Computed values

Q: What does r2SCAN meta-GGA give for trigonal InSiO$_3$ (#162)?
A: The bulk modulus is 133 GPa.

Q: What does N12 give for tetragonal BiAgSr$_2$ (#123) (initial space group P4/mmm, form 1)?
A: The volume is 32.0 Å³/atom.